DFT results

OH-terminated m-HfO2(001) (7.6 bridging OH nm⁻²), surface Hf atom (bonded to 6 O, and to N of the adsorbate; 1.0 Å below the adsorbate-free surface's top heavy atom) beside intact adsorbed HfCp(NMe2)3, adsorption density 0.95 nm⁻² by r2SCAN on r2SCAN+rVV10 geometries (remark: partly dissociated, with a bond stretched by over 18%; at best metastable, as a reacted form is lower) → ground-state Bader charge of Hf 2.62 e, final-state partial charge on Hf from Bader analysis, including the charge of the core hole 2.74 e
α-aluminium oxide, interstitial platinum atom (Pt_i), total spin moment of 1 μB in the +3 charge state and 0 μB in the +2 charge state by r2SCAN + one-dimensional multiphonon theory with HSE06 coupling (remark: the same atoms are lower as another defect; a lower electronic state was found; other routes probably dominate; the repulsion is overstated; such values missed their lab check badly, and real capture can be far faster) → σ_p (direct multiphonon, 300 K, q = +2) 1.1e-24 cm²
near-interface N dangling bond with three Ga back bonds for SiO2 on polar-oriented GaN, 0.9 Å into the GaN from interface 2, the N face, (000-1), of GaN against SiO2, total charge 0, reaction: N-H + H′2 → N-H′ + HH′ by r2SCAN+rVV10 (remark: one path at one site in one model; not checked against measurements) → energy of the initial state with respect to a lone neutral passivated site and a free H2 molecule -0.10 eV, energy of the transition state with respect to a lone neutral passivated site and a free H2 molecule 2.33 eV, energy of the final state with respect to the neutral passivated site alone and a free H2 molecule -0.10 eV
reaction SiH3N(CH3)2* → N(CH3)2* + SiH3* on Ni-terminated δ-Ni2Si(100) (axes b < a < c) precovered with 2.9 CH2CHCH2 per nm², slab cell with a surface area of 1.05 nm² by rev-vdW-DF2 (remark: this method missed its lab check on clean surfaces' barriers; the barrier may be too high, as the path starts above the reactants' lowest state; the layer rearranges into a higher form than its reference, and a lower one may exist) → transition-state energy referenced to the vapor-phase reactant -0.41 eV, transition-state energy relative to that on the clean surface, both referenced to the gas phase 0.96 eV